## the gas-phase ligand exchange BBr3 + SiH(CH3)3 → BHBr2 + SiBr(CH3)3
ωB97X-D3(BJ) results
B-H distance (new bond, first product): 1.19 Å
MBO(B–H) for the new bond in the first product: 0.99
q_B (Hirshfeld, product 1): 0.12 e
r_Si–Br (new bond in product 2): 2.24 Å
Mayer bond index for the Si-Br bond formed in the second product: 1.06
Hirshfeld charge of the silicon atom in the second product: 0.37 e